| crystal | symmetry | method | result |
|---|---|---|---|
| W2FeNi6 | C2/m | r²SCAN | Drude plasma energy ħΩ_p 2.29 eV; RMS Fermi velocity 1.63 ×10⁵ m/s; product of resistivity and mean free path 17.0 ×10⁻¹⁶ Ω m²; ωp,min 1.99 eV; highest plasma frequency ωp in any direction 2.57 eV; resistivity × MFP along the best axis 13.4 ×10⁻¹⁶ Ω m² |
| tetragonal LaAgTe2 | #113 | r2SCAN+rVV10 | hole eff. mass (ab plane) 0.68 m₀; hole effective mass along the c axis 0.39 m₀ |